Calculations on CaTl2I4 (#12) (at 2 GPa) with r²SCAN (remark: without LO-TO splitting) yield a top zone-centre optical mode of 195 cm-1.

With PBEsol+SOC, we obtain for V2MoMn (#216) a density of states N(E) averaged over approximately EF ± 0.2 eV of 0.562 states/eV per atom.

With r²SCAN, we obtain for Y2S2Te (Immm) a ΔEf of -2.19 eV per atom.

With r²SCAN, we obtain for Cu2InGaSe2S2 (Fmm2) an average bond length from Se to its 4 closest atoms of 2.467 Å.